First-principles data

r2SCAN+rVV10 gives monoclinic InGa2Br8 [C2/m, no. 12] an energy above hull of 62 meV/atom, a cohesive energy of 2.74 eV/atom and a density of 4.14 g/cm³.
r2SCAN predicts that tetragonal MnPtZn2 [I4/mmm, no. 139] has a net magnetic moment of 0.00 μB per atom.